{"compound": "Mg3HgTe4", "space_group": "P-43m, No. 215", "system": "substitutional Bi impurity at the Te site, 1 in every 16 substituted", "method": "r2SCAN meta-GGA", "a [angstrom]": 6.504, "doped-site bond distance d_avg, averaged over the 4 nearest neighbours [angstrom]": 2.846, "atomic volume change ΔΩ/Ω0 [%]": 0.574}